- HfN₃Ti₂ in P-3m1, (10-10) slab, 10.7-Å-thick slab: PBE specific surface energy 2.46 J/m^2